First-principles data

Task: estimate the HSE06 ΔSCF on r2SCAN+rVV10 geometries result for a surface Zr atom (bonded to 6 O; 1.4 Å below the adsorbate-free surface's top heavy atom) beside intact adsorbed SiMe3(NMe2) on hydroxylated ($\bar{1}$11) surface of monoclinic ZrO$_{2}$ with 4.5 bridging OH groups per nm² (adsorbate coverage of 0.75 per nm²) (remark: its lab check passed, but had no case like this; its calibration, in a metal, may not carry over; a bond of the surface opens; less sure for a transition metal in a compound).
Answer: Zr 3d5/2 core-level binding energy (CLBE, from the surface's pre-adsorption vacuum level, aligned to one measured peak) 186.44 eV